Simulation summary

In5Bi (space group R32), (10-10) surface, 6.6 Å film; PBEsol (remark: doubtful: the cells may differ in a second way, such as a distortion that only some of them made, so their differences needn't come from the stated change); density of states within about 0.2 eV of the Fermi level: 0.487 states/eV per atom